Simulation summary

| crystal | method | remark | reaction energy E_rxn, non-interacting separate adsorbates [eV] |
|---|---|---|---|
| decomposition of surface-bound NH2NH to surface-bound NHNH and hydrogen adatom on Pt(111) | rev-vdW-DF2 | not checked against measurements | 0.38 |